hexagonal BiK3(0001) [P6_3/mmc, #194] (film 21.7 angstroms in thickness) was studied in DFT (LDA) (remark: doubtful: it includes the strain energy of another functional's geometry), where its surface energy per unit area equals 0.3 J/m2. Within MACE-MPA-0 (machine-learned potential), Zn2Ni3W(110) [P4/mmm, #123] (film 3.8 angstroms in thickness) is found to have a surface energy per unit area of 1.8 J/m2. Within DFT-HSE06, the (11-20) surface of AgCu [R-3m] (8.3 Å film) (remark: doubtful: it includes the strain energy of another functional's geometry) is found to have a surface energy per unit area of 1.0 J/m2. Within MS0, Cd2BeSeTe2(100) [I-4m2, #119] (film 10.6 angstroms in thickness) is found to have a surface energy per unit area of 0.3 J/m2. Within MACE-MPA-0 (machine-learned potential), Ga2PtZr(001) [Pnma, #62] (film 9.8 angstroms in thickness) is found to have a surface energy per unit area of 1.6 J/m2. Within MACE-MPA-0 (machine-learned potential), the (010) surface of CeSi [Pnma] (5.8 Å film) is found to have a surface energy per unit area of 1.0 J/m2. Within PET-OMat-S (machine-learned potential), the (010) surface of Mg3Se2Te [Cc] (6.5 Å film) is found to have a surface energy per unit area of 0.4 J/m2. The (11-20) surface of CoNi3Cu2 [P3m1] (3.7 Å film) was studied in HISS (remark: doubtful: it includes the strain energy of another functional's geometry), where its surface energy per unit area equals 1.4 J/m2.